Simulation summary

- C10H7NO2 (P-1): DFT-HSE06 calculated band gap 2.37 eV
- Na3UO4 (I4/mmm): DFT-HSE06 calculated band gap 3.77 eV